With anisotropic Eliashberg theory in r²SCAN, we obtain for Hf2Zr3Ga3 in P63/mcm a Tc within anisotropic Migdal-Eliashberg theory at the r2SCAN level of 4.1 K.

Calculations on tetragonal Be4C4SiZn in P-4m2, tetragonal with anisotropic Eliashberg theory in r²SCAN yield a Tc within anisotropic Migdal-Eliashberg theory at the r2SCAN level of 13.1 K.